Computed values

- Zr5Sn3P in P63/mcm, (11-21) surface: r2SCAN E_surf 1.7 J m⁻²
- Ti8C3N2 in C2/m: HSE06 calculated bandgap energy 0.0 eV